Simulation summary

Q: What does r2SCAN give for C diffusion along the (20-21)[1-210] symmetric tilt grain boundary in hcp Ru (remark: this method missed its lab check)?
A: The segregation energy referenced to the solute's lowest-energy site in bulk Ru (negative values favor segregation) is -1.26 eV.